DFT results

## Na3V3O8 (P-3)
r2SCAN+U results
enthalpy of formation: -2.38 eV atom⁻¹

## Pt3Te2 (No. 63)
r2SCAN+rVV10 results
enthalpy of formation: 0.01 eV atom⁻¹

## In3PbO6 (No. 148)
r2SCAN results
enthalpy of formation: -1.55 eV atom⁻¹

## SnIn4Li4 (No. 139)
r2SCAN+rVV10 results
enthalpy of formation: -0.27 eV atom⁻¹